{"compound": "CaLa3Ni2Si2", "space_group": "P1, no. 1", "method": "r²SCAN", "ρ_calc [g/cm^3]": 5.487, "mean nearest-neighbour distance [Å]": 2.543, "lattice parameter along the a axis [Å]": 6.782, "unit-cell edge length b [Å]": 6.869, "lattice parameter c [Å]": 9.416, "⟨d⟩ from the Ni site to its 2 NNs [Å]": 2.277}